Crystal, Space group, Case, Functional, Remark, Result
Sb₃Se₃O, P6₃/m, -, PBEsol, doubtful, electronic density of states near the Fermi level (within about 0.4 eV) 0.304 states/eV per atom
Zr3TaAu8, Immm, -, PBEsol, -, electronic density of states near the Fermi level (within about 0.4 eV) 0.430 states/eV per atom
Mn₄Co₈ZnIn₃, Pm3̄m, -, vdW-DF2, -, electronic density of states near the Fermi level (within about 0.4 eV) 0.924 states/eV per atom; spin polarization around the Fermi energy 35.02 %; largest on-site spin moment 3.004 μB
nickel monophosphide (NiP), Pnma, lattice fixed to that of RuP, optB88-vdW, -, electronic density of states near the Fermi level (within about 0.4 eV) 0.565 states/eV per atom
BaNbSb2O8, P-3m1, -, LAK, -, electronic density of states near the Fermi level (within about 0.4 eV) 0.190 states/eV per atom
BaAlAsPO₈, P3m1, -, AM05, -, electronic density of states near the Fermi level (within about 0.4 eV) 0.529 states/eV per atom
Ti₃Ru₂Cu, I4/mmm, "I4/mmm-ordered, unlike-pair fraction 67%", WC, -, electronic density of states near the Fermi level (within about 0.4 eV) 0.713 states/eV per atom
TaSn₃SSe₇, P3m1, -, SCAN, -, electronic density of states near the Fermi level (within about 0.4 eV) 0.206 states/eV per atom
CaFe₄Sb₁₂ skutterudite, -, ferromagnetic configuration, PBEsol, -, electronic density of states near the Fermi level (within about 0.4 eV) 0.719 states/eV per atom; spin polarization around the Fermi energy -43.47 %; largest on-site spin moment 0.528 μB
TiBi2, Pnma, -, PBEsol, -, electronic density of states near the Fermi level (within about 0.4 eV) 0.641 states/eV per atom
Pd₁₀Au₂SeS, I4/mmm, uniaxial [001] strain of +2%, M06-SX, -, electronic density of states near the Fermi level (within about 0.4 eV) 0.331 states/eV per atom
WAlSe₄, Pmmm, -, LDA, -, electronic density of states near the Fermi level (within about 0.4 eV) 0.596 states/eV per atom
CoPt₂, Immm, AFM ↑↓↑↓, PBEsol, -, electronic density of states near the Fermi level (within about 0.4 eV) 1.337 states/eV per atom; largest on-site spin moment 1.829 μB; energy relative to the state initialized with parallel spins 63.67 meV per Co atom
Ca₈Pd₆CuAg, Fmm2, -3% (100) biaxial strain, PBEsol, -, "electronic density of states near the Fermi level (within about 0.4 eV) 0.395 states/eV per atom; energy difference ΔE with respect to the unstrained lattice 11.44 meV/atom; average in-plane normal stress (+ tensile, − compressive) -2.576 GPa"
Ga₆AlAsSb₆, R3m, -, vdW-DF2, -, electronic density of states near the Fermi level (within about 0.4 eV) 0.060 states/eV per atom
Y₇Ir₂Te₂, Imm2, +1.5% (010) biaxial strain, r2SCAN, -, "electronic density of states near the Fermi level (within about 0.4 eV) 0.744 states/eV per atom; energy difference ΔE with respect to the unstrained lattice 4.194 meV/atom; average in-plane normal stress (+ tensile, − compressive) 1.625 GPa"
La₂Ni₂O₅, Pbam, -, PBEsol, doubtful: two programs disagree under PBEsol, electronic density of states near the Fermi level (within about 0.4 eV) 0.454 states/eV per atom
NaLi3PtO4, P1, Cm order with 54% unlike pairs, r2SCAN, -, electronic density of states near the Fermi level (within about 0.4 eV) 0.603 states/eV per atom; relative energy taking the Cm atomic ordering with 58% unlike-species pairs as zero 51.39 meV/atom
Cu4Sb6N12O, I-43m, -, MN15-L, -, electronic density of states near the Fermi level (within about 0.4 eV) 0.610 states/eV per atom
Co7AgCuSn3, Imm2, -, HISS, -, electronic density of states near the Fermi level (within about 0.4 eV) 0.235 states/eV per atom; spin polarization around the Fermi energy -23.03 %; largest on-site spin moment 2.066 μB
Co₄CuSe₈, F4̄3m, +1% (111) biaxial strain, HSE06, -, electronic density of states near the Fermi level (within about 0.4 eV) 0.311 states/eV per atom
ordered NbSn₁.₅Ge₀.₅, Fdd2, -, HSE06, -, electronic density of states near the Fermi level (within about 0.4 eV) 0.401 states/eV per atom
Al₃In₃P₂N₃Sb, Pmm2, +1% (100) biaxial strain, LAK, -, electronic density of states near the Fermi level (within about 0.4 eV) 0.198 states/eV per atom
Nb₃InO₉, P6mm, lattice fixed to that of W₃InO₉, MVS, -, electronic density of states near the Fermi level (within about 0.4 eV) 0.363 states/eV per atom
Al₃S₄, Fd3̄m, -, HISS, -, electronic density of states near the Fermi level (within about 0.4 eV) 0.206 states/eV per atom
Y₃GeS₂, C2/c, lattice fixed to that of La₃GeS₂, r2SCAN, -, electronic density of states near the Fermi level (within about 0.4 eV) 0.330 states/eV per atom
Sn₉C₇, P3m1, -, TM, -, electronic density of states near the Fermi level (within about 0.4 eV) 0.278 states/eV per atom
Nb₂MnPd₉, P4/mmm, -, HSE06, -, electronic density of states near the Fermi level (within about 0.4 eV) 0.347 states/eV per atom; spin polarization around the Fermi energy 24.04 %; largest on-site spin moment 4.572 μB
La₂Pt₈NiPd, P6/mmm, "+2% (101̄0) biaxial strain, out-of-plane dimension fixed", HSEsol, -, electronic density of states near the Fermi level (within about 0.4 eV) 0.560 states/eV per atom
Sn2Ge2Pb3, R3m, -, MS2, -, electronic density of states near the Fermi level (within about 0.4 eV) 0.217 states/eV per atom
Fe3B, Pnma, +1.5% uniaxial strain along [001], HSE06, -, electronic density of states near the Fermi level (within about 0.4 eV) 0.321 states/eV per atom; spin polarization around the Fermi energy -29.49 %; largest on-site spin moment 3.071 μB
titanium(IV) sulfide (TiS₂), Pa3̄, -, rev-vdW-DF2, -, electronic density of states near the Fermi level (within about 0.4 eV) 0.677 states/eV per atom; isotropic shear modulus μ (Hill approximation) 38.75 GPa; Young's modulus E in the Hill approximation 103.8 GPa; relative energy E_rel (reference: C2/m structure) 93.59 meV/atom; ν_VRH 0.340; polycrystalline P-wave velocity 6.772 km/s